formula & space group & system & functional & remark & vertical emission energy for radiative electron capture at charge state +2 [eV] \\
\hline
monoclinic HfO2 & P21/c & Co on Hf's site, net spin 3 μB at charge +2 and 2 μB at charge +1, in a metastable form at charge +2 & DFT-r2SCAN & the same atoms are lower as another defect; the spin is unsure; one charge would lose its carrier to a band; such energies were too low in their lab check & 4.14 \\